Simulation summary

Calculations on RaCo2(PO4)2 [R-3, no. 148] with r2SCAN+U yield an electron DOS mass mde of 3.9 mₑ, a 300 K effective density of conduction-band states NC of 2e+20 per cm³, a spacing of the two lowest conduction bands in the spin channel of the CBM of 0.35 eV, a separation between the spin-up and spin-down conduction band minima of 1.56 eV, a hole effective mass mh* of 7.4 mₑ and a m*_DOS,h of 9.0 mₑ.
With r²SCAN, we obtain for RbO3 [P2_1/c, no. 14] a largest sphere-integrated spin magnetic moment of 0.29 μB and an energy difference E_non-AM − EAM between the most stable non-altermagnetic and altermagnetic orders of -0.1 meV per magnetic atom.
Calculations on HfTiB3 [Cmcm, no. 63] with r²SCAN (remark: metallic, and in good metals electrons carry most of the heat) yield a K/μ of 1.13, a longitudinal sound velocity of 7.59 km s⁻¹, a sound velocity vT (shear mode) of 4.83 km s⁻¹, a Debye sound velocity vD of 5.31 km s⁻¹, a Debye characteristic temperature of 727 K and a theoretical minimum κL of 2.0 W/mK.
Calculations on C7H2ClF3O2 [P2_1/c, no. 14] with r2SCAN+rVV10 yield an electron effective mass m* of 2.30 mₑ.
Calculations on VIr3 [Pmmn, no. 59] with r²SCAN yield a ħω_p of 4.23 eV, an rms Fermi velocity ⟨v_F²⟩^(1/2) of 4.04 ×10⁵ m/s, a product of electrical resistivity ρ and carrier mean free path λ of 12.0 ×10⁻¹⁶ Ω m², a plasma frequency along the direction where it is lowest of 3.78 eV, a plasma frequency along the direction where it is highest of 4.89 eV and a ρλ product along the best axis of 8.92 ×10⁻¹⁶ Ω m².
With r²SCAN, we obtain for SrMoNiP2 [I-4m2, no. 119] a ħω_p of 2.80 eV, an rms Fermi velocity ⟨v_F²⟩^(1/2) of 3.85 ×10⁵ m/s, a product of electrical resistivity ρ and carrier mean free path λ of 24.7 ×10⁻¹⁶ Ω m², a plasma frequency along the direction where it is lowest of 2.45 eV, a plasma frequency along the direction where it is highest of 2.95 eV and a ρλ product along the best axis of 23.6 ×10⁻¹⁶ Ω m².
With HSE, we obtain for La3Ag3Bi4 [I-43d, no. 220] a computed Eg of 0.8 eV.
Calculations on Cs2Pd2Au [R-3m, no. 166] with r2SCAN+rVV10 yield a density of states at the Fermi energy including spin-orbit interaction of 0.53 per eV per atom.
With r²SCAN, we obtain for Zr4CuGa3 [Pmm2, no. 25] a reflectivity (450 nm) of 39 %, a reflectivity (550 nm) of 38 %, a reflectivity (633 nm) of 44 % and a reflectivity (650 nm) of 46 %.
Calculations on Y3Zr2Zn3 [Immm, no. 71] with r²SCAN (remark: metallic, and in good metals electrons carry most of the heat) yield a K/μ of 1.72, a longitudinal sound velocity of 4.67 km s⁻¹, a sound velocity vT (shear mode) of 2.67 km s⁻¹, a Debye sound velocity vD of 2.97 km s⁻¹, a Debye characteristic temperature of 312 K and a theoretical minimum κL of 0.69 W/mK.
Calculations on TlNiPtO4 [Imma, no. 74] with r2SCAN+U yield a cell volume per atom of 13 A^3/atom.
With r2SCAN+rVV10, we obtain for C2H6BiN9OS [P-1, no. 2] an electron effective mass m* of 1.80 mₑ.
With r²SCAN, we obtain for Sr2Ni4InSn3 [P-4m2] an absolute value of eQV_zz/h at the indium nucleus of 54.1 MHz and a highest NQR transition frequency for In of 9.02 MHz.
Calculations on Ti3Nb2Ge3 [P6_3/mcm, no. 193] with r²SCAN yield an electron occupation of the 4p subshell per germanium atom of 3.1 and a centre of gravity of the occupied Ge 4p states with respect to the Fermi energy of -3.37 eV.
Calculations on Ti4TaAl3 [P4/mmm, no. 123] with r²SCAN yield a L* of 80, an a* of -1, a b* coordinate in CIELAB colour space of 3 and a CIELAB chroma C* of 3.
With r²SCAN, we obtain for Ca2Ir [C2/m, no. 12] a real part of the dielectric function at 633 nm of 1.2 and an imaginary relative permittivity (2nk) at 633 nm of 13.